First-principles data

| formula | space group | case | experiment | theory | remark | result |
|---|---|---|---|---|---|---|
| GaAl3BP5 | R3m | +1% biaxial strain in the (10-10) plane | - | DFT (r2SCAN) | - | me* 0.21 m₀ |
| CaTiGe₂O₇ | C2, no. 5 | -0.5% isotropic strain within the (001) plane | - | hybrid DFT (HSE06) | - | lattice parameter along the a axis 6.830 Å; b 8.421 Å; c-axis lattice parameter 4.798 Å; density 4.226 g/cm³; mean nearest-neighbor separation 1.800 Å; shortest O–neighbor distance in the first coordination shell 1.719 Å |
| Ti₆RuGa₂ | P-62m, no. 189 | - | - | MACE-MPA-0 (machine-learned potential) | - | ΔHf -0.38 eV/atom |
| MgHfPtZn | P4₂/mmc, no. 131 | +3.6% isotropic strain within the (001) plane | - | DFT (r2SCAN) | - | average volume per atom 17.3 A^3/atom |
| In3BN2P2 | P3m1 | at 6 GPa | - | PET-OMAD-S (machine-learned potential) | - | average volume per atom 15.9 A^3/atom |
| CsRbCd₂SbP | P-3m1, no. 164 | keeping the CsRbZn₂SbP lattice | - | PET-OMat-S (machine-learned potential) | - | compression modulus 36 GPa |
| SrMgAg₅ | I-4m2, no. 119 | (001)-plane biaxial strain: +1%, cell clamped out of plane | - | PET-MAD-S 1.6 (machine-learned potential) | - | strain energy 1.880 meV atom⁻¹; mean in-plane stress (negative in compression) 1.423 GPa |
| ZrTiPd₂Si₂ | P-4m2, no. 115 | - | - | N12 | doubtful | me* 0.74 m₀ |
| Ti₂NbAl₅ | I4/mmm, no. 139 | - | - | TM | - | average volume per atom 15.7 A^3/atom |
| Na₃AlF₆ | I4/mmm, no. 139 | P = 15 GPa | Na3AlF6 (cryolite, P21/c) at ambient pressure: density = 3 g/cm³ (specific gravity, rounded) | hybrid DFT (HSE06) | - | lattice parameter along the a axis 5.564 Å; c-axis lattice parameter 7.540 Å; density 2.987 g/cm³; mean nearest-neighbor separation 1.846 Å; shortest Na–neighbor distance in the first coordination shell 1.963 Å; largest Na–ligand distance in the first coordination shell 2.169 Å |
| CaPb₂Br₆ | R-3m, no. 166 | - | - | r2SCAN0 | - | theoretical band gap Eg 4.46 eV |
| La2PdCuO6 | R-3 | +1% biaxial strain in the (0001) plane | - | mBEEF | - | average DOS within approximately ±0.2 eV of the Fermi level 0.449 states/eV per atom; strain energy 1.713 meV atom⁻¹; mean in-plane stress (negative in compression) 2.807 GPa |
| Sb₄N₆Se | Pnnm, no. 58 | - | - | DFT (r2SCAN) | - | theoretical Eg^dir 0.582 eV |
| Al₂SSe₂ | P-3m1, no. 164 | - | - | HSE06+D3(BJ) | - | theoretical band gap Eg 1.30 eV |
| orthorhombic LaTaO₄ | - | ε_[100] = +1.5%, uniaxial | - | DFT (r2SCAN) | doubtful | mh* (harmonic average over directions) 2.522 m₀ |
| C₇H₃ClN₂O₂ | P-1, no. 2 | P = 3 GPa | - | HSE06+D3(BJ) | - | theoretical Eg^dir 3.578 eV |
| MnFe6Ge | P-6m2 | +3.6% uniaxial strain along [11-20] | - | hybrid DFT (HSE06) | - | theoretical band gap Eg 0.00 eV |
| La₂MnPt₃As₄ | P-4m2, no. 115 | treated as non-magnetic | - | DFT-PBEsol | - | average volume per atom 18.6 A^3/atom |
| WCo₁₂ | Im-3, no. 204 | - | - | SevenNet-l3i5 (machine-learned potential) | - | aggregate compressional wave velocity VP 5.004 km/s; isotropic aggregate VS 1.761 km/s; θD from elastic constants 264.1 K |
| UAl₂ | Fd-3m, no. 227 | ε_[001] = +1.6%, uniaxial | - | PET-OMat-S (machine-learned potential) | - | average volume per atom 19.4 A^3/atom |
| RaMoF₆ | R-3m, no. 166 | - | - | r2SCANh | - | max. atomic spin moment ms 1.741 μ_B |
| WRu₃O₈ | C2/m, no. 12 | P = 5 GPa | - | DFT (LDA) | - | theoretical band gap Eg 0.00 eV |
| TaNb2ZrS8 | P-6m2 | - | - | GFN1-xTB (tight binding) | doubtful: it relaxed to a cell whose proportions differ from the given one's by over 8% | average volume per atom 17.9 A^3/atom |
| Sc₆Ru₃Pd₂ | Immm, no. 71 | - | - | hybrid DFT (HSE06) | - | theoretical band gap Eg 0.00 eV |
| ScTaPd₆ | Cmmm, no. 65 | - | - | DFT (r2SCAN) | - | average DOS within approximately ±0.4 eV of the Fermi level 0.481 states/eV per atom; ΔE relative to the P4/mmm configuration 1.575 meV atom⁻¹ |
| Pd₂Te | P6₃/mmc, no. 194 | - | - | DFT (r2SCAN) | - | average volume per atom 19.5 A^3/atom |
| CTi₂ | P-3m1, no. 164 | keeping the CV₂ lattice | - | DFT-PBEsol | - | average DOS within approximately ±0.2 eV of the Fermi level 0.568 states/eV per atom; average vF 2.989 10⁵ m/s; arithmetic mean of the Voigt and Reuss shear moduli 104.3 GPa; Hill Young's modulus EH 278.5 GPa; C11 584.1 GPa; C12 165.0 GPa |
| C₃H₅NSe₂ | P-1, no. 2 | - | - | r2SCAN+D3(BJ) | - | lowest Γ-point phonon frequency excluding acoustic modes (imaginary reported as negative) 31.51 cm⁻¹ |
| Mo₃Ir₂ | P4/mmm, no. 123 | - | - | LAK | doubtful: it includes the strain energy of another functional's geometry | ΔHf -0.21 eV/atom |
| NbWMo | C2/m, no. 12 | P = 16 GPa | - | DFT (LDA) | - | average DOS within approximately ±0.2 eV of the Fermi level 0.469 states/eV per atom |
| MgHg₄S₂Se₃ | R3m, no. 160 | -1.5% isotropic strain within the (0001) plane | - | DFT (r2SCAN) | - | (0001) out-of-plane strain 1.364 % |
| MnCo | Pm-3m, no. 221 | - | - | MGGAC | - | theoretical band gap Eg 0.00 eV |